| compound | space group | system | theory | result |
|---|---|---|---|---|
| rhombohedral NiZnLa₂O₆ | #148 | - | r2SCAN+rVV10 | theoretical Eg (direct) 1.505 eV |
| trigonal Zn₂CdO₃ | #156 | - | HSE06 hybrid DFT | theoretical Eg (direct) 1.594 eV |
| ZrSe3 | P21/m | -1.5% biaxial strain in the (001) plane | r2SCAN+rVV10 | theoretical Eg (direct) 0.704 eV |
| triclinic In₃ZnAsTe₄ | #1 | - | AM05 | theoretical Eg (direct) 0.682 eV |
| trigonal AlGaScN₃ | #164 | - | HSE06 hybrid DFT | theoretical Eg (direct) 2.418 eV |
| BaSiTeO6 | P-6c2 | - | GW (G₀W₀@HSE06) | theoretical Eg (direct) 6.982 eV |
| MgCdZn2S4 | I-42m | -0.75% uniaxial strain along [110] | HSE06 hybrid DFT | theoretical Eg (direct) 3.208 eV |
| monoclinic Cd₂K₂OSe₂ | #12 | - | sX-LDA | theoretical Eg (direct) 2.132 eV |
| scheelite-type barium tungstate | - | -1% (001) biaxial strain | DSH | theoretical Eg (direct) 8.191 eV |
| trigonal AlSiCN | #156 | -2.4% uniaxial strain parallel to [112̄0] | DD-r2SCANH | theoretical Eg (direct) 5.856 eV |
| monoclinic GaCl₂I | #12 | under an applied pressure of 3 GPa | HSE06+D3 | theoretical Eg (direct) 4.174 eV |
| hexagonal AgKF₂ | #194 | - | HSE06 hybrid DFT | theoretical Eg (direct) 4.065 eV; hole effective mass (harmonic mean over directions) 5.142 m0 |